DFT results

Compound; Space group; Theory; Result
WMoVCrC₂; P4mm, No. 99; HSE06 hybrid DFT; formation energy from the elements 0.07 eV/atom
CsKRb₂Te₂; P3̄m1, No. 164; GGA-PBEsol; formation energy from the elements -0.96 eV/atom
Pb₄Se₂STe; Cmmm, No. 65; LAK; formation energy from the elements -0.66 eV/atom
BeHg₂Zn₂Te₅; R3m, No. 160; r2SCAN meta-GGA; volume per atom 30.0 A^3/atom